anatase TiO2 supercell of 16 formula units with 1 Ti replaced by Mg and 1 O vacancy, lowest-energy configuration found, zero stress, space group Pm, axes of the ideal anatase cell with a ≤ b
functional: PBEsol on r2SCAN+rVV10 geometries
remark: not checked against measurements
average a-axis dynamical effective charge of oxygen: -3.17 e
average O Born charge Z* parallel to b: -2.97 e
average Born effective charge of O along the c axis: -2.78 e

free-standing 1H-WS2 monolayer with one top-face S monovacancy and a single Br atom on the sheet
functional: rev-vdW-DF2 on r2SCAN+rVV10 geometries
remark: barely checked against measurements
BE at the most stable site (vs. gas-phase atom, positive if bound): 2.31 eV
energy relative to ½ Br2 (at its deepest site): -1.07 eV

zinc-blende SiGe, boron incorporated on the silicon sublattice neighboring the oxygen interstitial, an ordered alloy, charge -1, atom: O with 1 Si at 1.60 Å and 1 Ge at 1.81 Å, part of the defect
functional: PBEsol ΔSCF on r2SCAN geometries
remark: such values missed their lab check; one k-point can split like atoms by about 0.3 eV
O 1s binding energy minus that of interstitial oxygen in charge state 0: -0.35 eV

4H-silicon carbide, fluorine incorporated on the carbon sublattice neighboring a silicon vacancy defect, at the hexagonal Si site and the quasi-cubic C site, total magnetic moment 2 μB (charge +1) and 1 μB (charge 0), metastable state of charge 0
functional: HSE06
remark: such values missed their lab check
PL band width W(0 K) for hole capture by the 0 state: 0.37 eV

one Fe atom on free-standing monolayer 1T-PtS2 with one S vacancy in the upper face, where it lands from below
functional: r2SCAN+rVV10
Bader charge of Fe: 1.01 e
Fe magnetic moment (Hirshfeld): 3.41 μB
total spin magnetic moment: 4 μB
distance of closest approach between Fe and S atoms: 2.22 Å
distance of closest approach between Fe and Pt atoms: 2.44 Å

perovskite SrTiO3 with 1 Sc for Ti and 1 F for O in 8 formula units, lowest arrangement found, stress-free, space group Cm, pseudocubic axes a ≤ b ≤ c
functional: PBEsol
remark: not checked against measurements; omits the quantum motion that keeps real SrTiO3 non-polar; includes local shifts around the defects
avg. Ti polar shift ∥ a: 0.031 Å
average b-axis polar displacement of titanium atoms: 0.031 Å
mean polar displacement Δ_Ti along c: 0.100 Å

beryllium-doped o-HfO2 (Pbcn), dopant content 6.25% of cation sites, compensating oxygen-vacancy content 3.12% of oxygen sites, zero stress, one Hf30Be2O62 special quasirandom structure (SQS)
functional: r2SCAN+rVV10
cell volume normalised by the number of cation sites: 35.92 Å3

GaN(10-10), with one F on each top Ga and one H on each top N, etch step *GaF + *N + HF(g) + H2O(g) → *GaF-F + *N-H + H2O(g) (HF splitting its H-F bond over GaF and N, with H2O as the proton's relay), cell area 0.99 nm²
functional: r2SCAN+rVV10
remark: not checked against measurements; includes a rearrangement after desorption
E_des of the gaseous product: -0.59 eV

hcp Re in P63/mmc, r2SCAN structure
functional: r2SCAN + Boltzmann transport with a constant mean free path
remark: this method missed its lab check; the lattice has imaginary phonons at 295 K in one or more functionals
ordinary low-field Hall coefficient RH for B ∥ a at 295 K (negative for electrons): 0.181 ×10⁻¹⁰ m³/C
295 K low-field ordinary Hall coefficient (B along c, electrons negative, holes positive): 1.12 ×10⁻¹⁰ m³/C
ordinary Hall coefficient R0 in the weak-field limit at 295 K, averaged over directions (negative for electron-like carriers): 0.495 ×10⁻¹⁰ m³/C

gaseous Nb(NEt2)⁻, quartet, anion of: (diethylamido)niobium
functional: ωB97X-D3(BJ)
internuclear separation R(Nb–N): 2.004 Å

monoclinic HfO2 in P21/c, C on O's site next to interstitial Li, in its lowest form at each charge
functional: r2SCAN
remark: not checked against measurements
(-1/0) CTL above the VBM: 2.13 eV
d(ET − EV)/dp, 0/-1 level: 18 meV/GPa
pressure coefficient of the energy separation from the (0/-1) level up to the CBM: -12 meV/GPa

amorphous In-Ga-Zn oxide (In:Ga:Zn = 1:4:1), O atom (bonded to 1 In, 1 Ga and 1 Zn; 2.74 Å from the defect) at an O vacancy (charge +2; the missing O was bonded to 1 In and 2 Ga; nearest metals Ga at 2.6 Å, In at 2.7 Å, Ga at 3.1 Å, Ga at 3.3 Å and Zn at 3.4 Å)
functional: LAK on r2SCAN geometries
remark: such values missed their lab check; a learned potential made the glass; includes a lasting rearrangement of the glass; the sign means little, as η is near 1
C_Q(¹⁷O): -4.21 MHz